Relaxed structures from a DFT study of CH3CH2CH adsorbed on Al-terminated D023-ZrAl3(110)

They can include metastable forms and reference structures, such as a clean host or a free molecule. Learned potentials proposed many of the starting structures, and made any amorphous part.

A slab (Al66C3H6Zr18), relaxed in rev-vdW-DF2 with the first 48 atoms held:
93
Lattice="12.1265 0 0 -0.2084 12.1247 0 0 0 25" pbc="T T F"
Al 6.063 0 6
Al 0.993 1.01 6
Al 8.05 2.021 6
Al 2.979 3.031 6
Al 10.036 4.042 6
Al 4.966 5.052 6
Al -0.104 6.062 6
Al 6.952 7.073 6
Al 1.882 8.083 6
Al 8.938 9.094 6
Al 3.869 10.104 6
Al 10.925 11.114 6
Al 3.529 0.505 7.417
Zr 10.662 1.439 7.417
Zr 5.437 2.602 7.417
Al 0.444 3.537 7.417
Al 7.502 4.546 7.417
Zr 2.508 5.481 7.417
Zr 9.41 6.644 7.417
Al 4.416 7.579 7.417
Al 11.474 8.588 7.417
Zr 6.481 9.523 7.417
Zr 1.256 10.685 7.417
Al 8.389 11.62 7.417
Al 6.063 0 8.834
Al 0.993 1.01 8.834
Al 8.05 2.021 8.834
Al 2.979 3.031 8.834
Al 10.036 4.042 8.834
Al 4.966 5.052 8.834
Al -0.104 6.062 8.834
Al 6.952 7.073 8.834
Al 1.882 8.083 8.834
Al 8.938 9.094 8.834
Al 3.869 10.104 8.834
Al 10.925 11.114 8.834
Zr 3.451 0.581 10.25
Al 10.584 1.516 10.25
Al 5.515 2.525 10.25
Zr 0.522 3.46 10.25
Zr 7.423 4.623 10.25
Al 2.43 5.558 10.25
Al 9.488 6.567 10.25
Zr 4.495 7.502 10.25
Zr 11.396 8.665 10.25
Al 6.403 9.599 10.25
Al 1.334 10.608 10.25
Zr 8.467 11.543 10.25
Al 8.057 2.014 11.588
Al 10.036 4.041 11.585
Al 12.016 6.068 11.588
Al 1.876 8.089 11.588
Al 3.869 10.104 11.585
Al 5.862 12.118 11.588
Al 1.003 1.02 11.722
Al 2.969 3.019 11.722
Al 4.977 5.062 11.722
Al 6.943 7.063 11.723
Al 8.96 9.117 11.758
Al 10.901 11.092 11.758
Zr 10.663 1.449 13.046
Zr 9.41 6.636 13.048
Zr 6.471 9.522 13.046
Zr 1.262 10.685 13.048
Zr 5.458 2.582 13.053
Zr 2.49 5.499 13.05
Al 11.417 8.643 13.323
Al 8.436 11.574 13.307
Al 3.472 0.569 13.415
Al 0.51 3.482 13.417
Al 7.436 4.603 13.418
Al 4.472 7.513 13.416
Al 10.037 4.042 14.229
Al 12.008 6.064 14.249
Al 1.881 8.098 14.249
Al 3.867 10.102 14.228
Al 8.069 2.022 14.251
Al 5.853 12.106 14.25
Al 1.019 1.035 14.539
Al 2.979 3.029 14.529
Al 4.967 5.053 14.53
Al 6.927 7.049 14.543
Al 8.888 9.039 14.687
Al 10.981 11.164 14.691
C 9.883 10.146 16.024
H 8.311 11.591 16.428
H 10.573 9.47 16.567
C 9.038 10.978 16.997
H 10.63 0.513 17.29
H 8.424 10.313 17.634
C 9.864 11.901 17.895
H 10.6 11.327 18.48
H 9.437 0.334 18.601

A slab (Al66C3H6Zr18), relaxed in rev-vdW-DF2 with the first 48 atoms held:
93
Lattice="12.1265 0 0 -0.2084 12.1247 0 0 0 25" pbc="T T F"
Al 6.063 0 6
Al 0.993 1.01 6
Al 8.05 2.021 6
Al 2.979 3.031 6
Al 10.036 4.042 6
Al 4.966 5.052 6
Al -0.104 6.062 6
Al 6.952 7.073 6
Al 1.882 8.083 6
Al 8.938 9.094 6
Al 3.869 10.104 6
Al 10.925 11.114 6
Al 3.529 0.505 7.417
Zr 10.662 1.439 7.417
Zr 5.437 2.602 7.417
Al 0.444 3.537 7.417
Al 7.502 4.546 7.417
Zr 2.508 5.481 7.417
Zr 9.41 6.644 7.417
Al 4.416 7.579 7.417
Al 11.474 8.588 7.417
Zr 6.481 9.523 7.417
Zr 1.256 10.685 7.417
Al 8.389 11.62 7.417
Al 6.063 0 8.834
Al 0.993 1.01 8.834
Al 8.05 2.021 8.834
Al 2.979 3.031 8.834
Al 10.036 4.042 8.834
Al 4.966 5.052 8.834
Al -0.104 6.062 8.834
Al 6.952 7.073 8.834
Al 1.882 8.083 8.834
Al 8.938 9.094 8.834
Al 3.869 10.104 8.834
Al 10.925 11.114 8.834
Zr 3.451 0.581 10.25
Al 10.584 1.516 10.25
Al 5.515 2.525 10.25
Zr 0.522 3.46 10.25
Zr 7.423 4.623 10.25
Al 2.43 5.558 10.25
Al 9.488 6.567 10.25
Zr 4.495 7.502 10.25
Zr 11.396 8.665 10.25
Al 6.403 9.599 10.25
Al 1.334 10.608 10.25
Zr 8.467 11.543 10.25
Al 6.066 0.003 11.582
Al 8.046 2.018 11.582
Al 10.037 4.038 11.583
Al -0.095 6.064 11.648
Al 1.88 8.074 11.649
Al 3.872 10.103 11.583
Al 1.006 1.031 11.721
Al 2.961 3.03 11.721
Al 4.966 5.071 11.721
Al 6.932 7.059 11.722
Al 8.957 9.106 11.715
Al 10.913 11.096 11.714
Zr 10.644 1.429 13.04
Zr 5.438 2.602 13.048
Zr 9.409 6.633 13.041
Zr 6.491 9.541 13.04
Zr 1.266 10.686 13.041
Zr 2.481 5.507 13.12
Al 3.462 0.574 13.399
Al 0.471 3.466 13.38
Al 7.431 4.612 13.399
Al 4.487 7.552 13.38
Al 11.417 8.644 13.351
Al 8.461 11.55 13.433
Al 6.068 0.011 14.233
Al 8.039 2.016 14.233
Al 9.999 4.002 14.236
Al 3.907 10.142 14.236
Al 11.874 5.996 14.342
Al 1.946 8.234 14.343
Al 0.994 1.015 14.536
Al 2.953 3.003 14.53
Al 4.994 5.079 14.53
Al 6.947 7.072 14.536
Al 8.97 9.09 14.545
Al 10.928 11.083 14.544
H 2.192 5.794 15.262
C 1.376 6.595 15.342
C 1.242 6.723 16.88
H 11.321 7.477 16.942
H 0.433 8.749 16.938
H 0.99 5.735 17.313
H 2.222 6.999 17.315
C 0.195 7.743 17.321
H 0.138 7.802 18.418

A slab (Al66C3H6Zr18), relaxed in rev-vdW-DF2 with the first 48 atoms held:
93
Lattice="12.1265 0 0 -0.2084 12.1247 0 0 0 25" pbc="T T F"
Al 6.063 0 6
Al 0.993 1.01 6
Al 8.05 2.021 6
Al 2.979 3.031 6
Al 10.036 4.042 6
Al 4.966 5.052 6
Al -0.104 6.062 6
Al 6.952 7.073 6
Al 1.882 8.083 6
Al 8.938 9.094 6
Al 3.869 10.104 6
Al 10.925 11.114 6
Al 3.529 0.505 7.417
Zr 10.662 1.439 7.417
Zr 5.437 2.602 7.417
Al 0.444 3.537 7.417
Al 7.502 4.546 7.417
Zr 2.508 5.481 7.417
Zr 9.41 6.644 7.417
Al 4.416 7.579 7.417
Al 11.474 8.588 7.417
Zr 6.481 9.523 7.417
Zr 1.256 10.685 7.417
Al 8.389 11.62 7.417
Al 6.063 0 8.834
Al 0.993 1.01 8.834
Al 8.05 2.021 8.834
Al 2.979 3.031 8.834
Al 10.036 4.042 8.834
Al 4.966 5.052 8.834
Al -0.104 6.062 8.834
Al 6.952 7.073 8.834
Al 1.882 8.083 8.834
Al 8.938 9.094 8.834
Al 3.869 10.104 8.834
Al 10.925 11.114 8.834
Zr 3.451 0.581 10.25
Al 10.584 1.516 10.25
Al 5.515 2.525 10.25
Zr 0.522 3.46 10.25
Zr 7.423 4.623 10.25
Al 2.43 5.558 10.25
Al 9.488 6.567 10.25
Zr 4.495 7.502 10.25
Zr 11.396 8.665 10.25
Al 6.403 9.599 10.25
Al 1.334 10.608 10.25
Zr 8.467 11.543 10.25
Al 6.055 0.007 11.583
Al 8.05 2.02 11.586
Al 10.041 4.035 11.588
Al -0.098 6.058 11.588
Al 1.883 8.083 11.586
Al 3.862 10.112 11.583
Al 4.976 5.06 11.725
Al 6.942 7.06 11.721
Al 8.951 9.104 11.721
Al 10.917 11.104 11.725
Al 1.015 1.034 11.76
Al 2.956 3.009 11.76
Zr 10.652 1.439 13.043
Zr 2.508 5.492 13.043
Zr 6.464 9.539 13.05
Zr 5.441 2.601 13.054
Zr 9.43 6.624 13.052
Zr 1.257 10.681 13.054
Al 3.474 0.558 13.32
Al 0.501 3.481 13.303
Al 7.445 4.609 13.417
Al 4.484 7.519 13.416
Al 11.41 8.643 13.417
Al 8.45 11.553 13.416
Al 6.067 0.01 14.237
Al 8.051 2.02 14.228
Al 10.041 4.024 14.248
Al -0.087 6.057 14.248
Al 1.883 8.082 14.228
Al 3.859 10.099 14.237
Al 4.989 5.074 14.546
Al 6.951 7.069 14.53
Al 8.943 9.095 14.53
Al 10.903 11.091 14.546
Al 0.953 0.959 14.712
Al 3.03 3.073 14.713
C 1.845 2.16 16.057
H 1.071 2.918 16.291
H 4.372 0.946 16.687
H 2.926 11.793 16.677
C 3.502 0.546 17.235
C 2.41 1.602 17.377
H 1.583 1.174 17.974
H 2.806 2.438 17.983
H 3.852 0.198 18.218

A slab (Al66C3H6Zr18), relaxed in rev-vdW-DF2 with the first 48 atoms held:
93
Lattice="12.1265 0 0 -0.2084 12.1247 0 0 0 25" pbc="T T F"
Al 6.063 0 6
Al 0.993 1.01 6
Al 8.05 2.021 6
Al 2.979 3.031 6
Al 10.036 4.042 6
Al 4.966 5.052 6
Al -0.104 6.062 6
Al 6.952 7.073 6
Al 1.882 8.083 6
Al 8.938 9.094 6
Al 3.869 10.104 6
Al 10.925 11.114 6
Al 3.529 0.505 7.417
Zr 10.662 1.439 7.417
Zr 5.437 2.602 7.417
Al 0.444 3.537 7.417
Al 7.502 4.546 7.417
Zr 2.508 5.481 7.417
Zr 9.41 6.644 7.417
Al 4.416 7.579 7.417
Al 11.474 8.588 7.417
Zr 6.481 9.523 7.417
Zr 1.256 10.685 7.417
Al 8.389 11.62 7.417
Al 6.063 0 8.834
Al 0.993 1.01 8.834
Al 8.05 2.021 8.834
Al 2.979 3.031 8.834
Al 10.036 4.042 8.834
Al 4.966 5.052 8.834
Al -0.104 6.062 8.834
Al 6.952 7.073 8.834
Al 1.882 8.083 8.834
Al 8.938 9.094 8.834
Al 3.869 10.104 8.834
Al 10.925 11.114 8.834
Zr 3.451 0.581 10.25
Al 10.584 1.516 10.25
Al 5.515 2.525 10.25
Zr 0.522 3.46 10.25
Zr 7.423 4.623 10.25
Al 2.43 5.558 10.25
Al 9.488 6.567 10.25
Zr 4.495 7.502 10.25
Zr 11.396 8.665 10.25
Al 6.403 9.599 10.25
Al 1.334 10.608 10.25
Zr 8.467 11.543 10.25
Al 6.061 0.005 11.58
Al 8.053 2.023 11.583
Al 10.034 4.038 11.582
Al 12.018 6.064 11.583
Al 1.883 8.093 11.636
Al 3.86 10.104 11.646
Al 1.013 1.009 11.722
Al 2.966 3.01 11.723
Al 4.978 5.07 11.715
Al 6.933 7.06 11.715
Al 8.959 9.107 11.722
Al 10.926 11.094 11.723
Zr 10.662 1.44 13.048
Zr 5.455 2.613 13.041
Zr 2.498 5.479 13.042
Zr 9.399 6.625 13.04
Zr 6.483 9.534 13.042
Zr 1.284 10.653 13.129
Al 3.502 0.573 13.379
Al 0.512 3.467 13.398
Al 7.429 4.617 13.436
Al 4.474 7.522 13.359
Al 11.398 8.615 13.381
Al 8.462 11.554 13.398
Al 6.105 0.043 14.231
Al 8.062 2.026 14.233
Al 10.031 4.03 14.233
Al 11.981 6.022 14.235
Al 1.807 7.933 14.317
Al 4.027 10.177 14.339
Al 1.021 1.038 14.53
Al 2.979 3.023 14.539
Al 4.961 5.081 14.547
Al 6.923 7.077 14.547
Al 8.943 9.095 14.538
Al 10.896 11.087 14.534
C 2.407 9.553 15.328
H 1.608 10.371 15.309
C 2.583 9.308 16.848
H 3.315 8.495 17.002
H 1.631 8.948 17.284
H 4.024 10.895 17.262
H 2.326 11.387 17.456
C 3.033 10.556 17.61
H 3.101 10.364 18.692
